Q: What does mTASK give for zirconium disilicide (ZrSi₂) in No. 63 (at 10 GPa)?
A: The density of states N(E) averaged over approximately EF ± 0.2 eV is 0.159 states/eV per atom.

Q: What does hybrid DFT (HSE06) give for Ti₂PtNiSi₂ (titanium platinum nickel silicide) in No. 160 (+2.4% strain along [112̄0], no Poisson relaxation)?
A: The theoretical E_gap is 1.3 eV.